Computed values

r2SCAN+D3(BJ) predicts that ordered MgTe0.25Se0.75 [P-43m, no. 215] (remark: doubtful: it includes the strain energy of another functional's geometry) has a mixing enthalpy with respect to F-43m MgTe and F-43m MgSe of 16.80 meV atom⁻¹.